First-principles data

Within DFT (r2SCAN), Fe2AlSi (Pm-3m) is found to have an imaginary part of the interband dielectric function at 0.5 eV of 12, an imaginary part of the interband dielectric function at 0.75 eV of 5.9, an imaginary part of the interband dielectric function at 1 eV of 4.6, an imaginary part of the interband dielectric function at 1.25 eV of 6.1, an imaginary part of the interband dielectric function at 1.5 eV of 9.1 and an imaginary part of the interband dielectric function at 2 eV of 17.
Within DFT (r2SCAN), Ba2Zn4In3Al (P-4m2) is found to have an imaginary part of the interband dielectric function at 3 eV of 13 and an imaginary part of the interband dielectric function at 5 eV of 4.6.